{"formula": "EuB₂O₃F₂", "sg": "P31m", "xc": "r2SCAN", "ΔEf [eV atom⁻¹]": -3.13}
{"formula": "PBr₃", "sg": "Pnma", "xc": "r2SCAN+D4", "ΔEf [eV atom⁻¹]": -0.40}